Fe3Si (triiron silicide) (Fm-3m) (ε_[110] = -1.2%, uniaxial) was studied in HSE (remark: without LO-TO splitting), where its top optical phonon equals 333 cm-1.
Cu5AuIn2 (I4/mmm) was studied in GGA-PBEsol, where its lowest optical phonon at the zone centre (negative if imaginary) equals -37.55 cm⁻¹.